{"compound": "clean (110) surface of molybdenum", "system": "surface Mo atom (bonded to H and 10 Mo, and to 2 C of the adsorbate; 0.1 Å above the adsorbate-free surface's top heavy atom) beside reacted AlEt3 (split into C4H10Al (on Mo) and C2H5 (on Mo)), adsorption density 0.89 nm⁻²", "method": "RPBE ΔSCF on r²SCAN+rVV10 geometries", "remark": "its lab check passed, but had no case like this; other products may be lower", "Fermi-referenced Mo 3d5/2 XPS binding energy calibrated to a single measured peak [eV]": 227.85, "binding energy offset of the molybdenum 3d5/2 photoemission peak from the substrate's own peak [eV]": -0.05}